First-principles data

Q: What does DFT-HSE06 give for the (010) Cd4ZnSe2Te3 surface [Imm2] (8.8 Å thick)?
A: The specific surface energy is 0.3 J/m².

Task: estimate the DFT-HSE06 result for a (100)-oriented surface of Ba-Mg compound Ba5Mg [C2/m] (6.8 Å thick) (remark: doubtful: it includes the strain energy of another functional's geometry).
Answer: specific surface energy 0.3 J/m²